Ti4N4SO (Cm) by DFT (PBEsol) (remark: doubtful: the cell and its end members may not have kept one structure) → energy relative to the composition-weighted average of Ti₂N₂O and Ti₂N₂S in their Cmc21 forms 3.214 meV per atom
InGaTe3 (C2), (100) surface, 19.1 Å film by MS1 (remark: doubtful: it includes the strain energy of another functional's geometry) → surface energy 0.4 J/m^2
IrAl₅ (No. 140), neutral Hᵢ, Ir-rich case, periodic cell with 24 atoms by r²SCAN-L (remark: doubtful: it includes the strain energy of another functional's geometry) → formation energy E_f 0.1 eV
AgInGeO₄ (No. 82), neutral Ag(Ge), relative to the pure elements, supercell of 28 atoms by SOGGA11 (remark: doubtful: it includes the strain energy of another functional's geometry) → formation energy E_f 6.6 eV
titanium monoselenide (TiSe) (No. 187), (11-20) facet, 11.8 Å thin film by hybrid DFT (HSE06) (remark: doubtful: it includes the strain energy of another functional's geometry) → surface energy 1.3 J/m^2
Cs₆RbKAu₄P₄ (No. 8) by PBEsol+D3(BJ) (remark: doubtful: it includes the strain energy of another functional's geometry) → energy relative to the composition-weighted average of Cs₃KAu₂P₂ and Cs₃RbAu₂P₂ in their Pm forms -0.299 meV per atom
MgHg₄Se₂S₂Te (No. 5) by SevenNet-0+D3(BJ) (machine-learned potential) → heat of formation -0.4 eV atom⁻¹
Sn₂HgS₃ (No. 139), (100) facet, 5.9 Å thin film by HSE03+SOC (remark: doubtful: this k-mesh is coarse for a metal) → work function 4.6 eV